crystal, system, method, remark, segregation energy from a substitutional site in bulk Mo (negative if bound) [eV]
Cl at the Σ11 (332)[11̄0] STGB in bcc Mo, "on a Mo site at a distance of 0.5 Å from the grain boundary plane, 1 solute atom per 0.93 nm² of boundary", r2SCAN, this method missed its lab check, -1.55
F at the coincidence interface of Mo(110) with Ti-terminated TiN(111), "most stable interstitial site, one solute atom per 0.98 nm², matched at 14:13 surface cells, rotated by 0.8°, TiN strained by 0.2% and -2.7%", r2SCAN, "not checked against measurements; an idealized interface, with no sites tried inside the TiN", -3.04